Computed values

[PBEsol] InAlPAs(11-20) surface (P3m1, #156), 4.1 Å thick layer: calculated minimum direct band gap = 2.046 eV
[HSEsol] O3-sodium cobalt oxide (R-3m, #166): calculated minimum direct band gap = 3.959 eV
[PBE0@PBE] CdSnI3Br (Cm, #8), isolated sheet, number of layers: 1: calculated minimum direct band gap = 3.727 eV
[PBE] Sr2ZrTiO6 (I4/m), (100) surface, 11.2 Å film: calculated minimum direct band gap = 3.080 eV